{"compound": "V2MoO8", "space_group": "Cmm2", "system": "-0.75% uniaxial strain along [100]", "method": "GW (G₀W₀@r²SCAN)", "computed bandgap energy [eV]": 2.1}
{"compound": "actinium oxide (Ac2O3)", "space_group": "No. 164", "system": "-3% (0001) biaxial strain, out-of-plane dimension fixed", "method": "OFR2", "effective mass of electrons [m₀]": 0.90}
{"compound": "S2SeSn5Te2", "space_group": "No. 107", "method": "PET-MAD-S 1.6 (machine-learned potential)", "E_f [eV per atom]": -0.3}
{"compound": "C17Fe5O16Pt", "space_group": "No. 2", "method": "HSE06+D3", "V/N [Å³/atom]": 15}